How well do first-principles methods describe spinel Co2TiO4 (Fd-3m)?

Density
- calculated, r²SCAN: 5.14 g/cm³
- calculated, r2SCAN+U: 5.06 g/cm³
- calculated, r2SCAN+rVV10: 5.18 g/cm³
- calculated, r2SCAN+U+rVV10: 5.1 g/cm³
- calculated, HSE06: 5.1 g/cm³
- calculated, PBEsol: 5.324 g/cm³
- measured: 5.1 g/cm³ (cubic, 298 K)

Lattice constant a
- calculated, PBEsol: 8.307 Å
- measured: 8.43 Å (spinel)
- measured: 8.446 Å (spinel)
- measured: 8.44 Å (H1_1 (spinel type), diffraction)